r2SCAN predicts that KBiRu2O6 (Imm2) (-1.5% uniaxial deformation along [001]) has a longest K bond length in the first coordination shell of 2.637 Å and an average transverse strain of 0.542 %.
PBE gives ScInGa2O6 (R3) (lattice fixed to that of ScAl2InO6) (remark: doubtful) an orientationally averaged effective hole mass (harmonic average) of 2.593 m0.